Si(111) fully capped with H on top Si sites, 7.8 nm⁻² of which have been exchanged for F, one impact of a neutral 25 eV Ar atom, normal-incidence trajectory, lateral offset 1.72 Å from F (1.6 Å above top) and 1.72 Å from Si (at top), T = 0 K | PBEsol on r2SCAN geometries (remark: not checked against measurements; the slab is thin for this impact; one trajectory, not a mean) | net impact-induced energy change after slab relaxation, counting departed species at rest and taking the unimpacted slab plus free projectile as zero: 6.32 eV
tetragonal α-cristobalite SiO2(101) with single silanols (4.9 per square nanometre) and 4.9 added HCl per square nanometre, one impact of a neutral 25 eV Ar atom, normal-incidence trajectory, lateral offset 1.69 Å from H (0.7 Å above top) and 1.79 Å from O (at top), T = 0 K | r2SCAN+rVV10 on r2SCAN geometries (remark: not checked against measurements; a longer run might end differently; one trajectory, not a mean; too near zero to tell its sign) | net impact-induced energy change after slab relaxation, counting departed species at rest and taking the unimpacted slab plus free projectile as zero: 0.04 eV
uncovered (-111) face of HfO2 in the monoclinic phase, one impact of a neutral 25 eV O atom, impacting along the normal, with in-plane distances of 0.80 Å from O (1.2 Å below the surface top) and 1.59 Å from Hf (1.2 Å below the surface top), at 0 K | RPBE on r2SCAN geometries (remark: not checked against measurements; one trajectory, not a mean) | ΔE_final of the relaxed O-holding slab and everything that left it, at rest, relative to the untouched slab plus free O: -1.48 eV
(0001) surface of β-Si3N4 bearing 6.0 NH2 and 6.0 NH per nm², with 4.0 NH2 per nm² replaced by F, one impact of a neutral 50 eV Ar atom, impacting along the normal, with in-plane distances of 1.43 Å from F (0.2 Å below the surface top) and 1.64 Å from H (0.8 Å below the surface top), at 0 K | r2SCAN+rVV10 on r2SCAN geometries (remark: not checked against measurements; a longer run might end differently; one trajectory, not a mean) | ΔE_final of the relaxed Ar-holding slab and everything that left it, at rest, relative to the untouched slab plus free Ar: 10.33 eV
Si0.5Ge0.5(100)-(2×1), with one Cl on each dimer atom, one impact of a neutral 50 eV Ar atom, incident at 55° from the normal, on a line that passes 1.64 Å from Cl 2.0 Å above the top and 1.44 Å from Cl 1.9 Å above the top, slab at 0 K | r2SCAN+rVV10 on r2SCAN geometries (remark: not checked against measurements; a longer run might end differently; one trajectory, not a mean) | net impact-induced energy change after slab relaxation, counting departed species at rest and taking the unimpacted slab plus free projectile as zero: 2.19 eV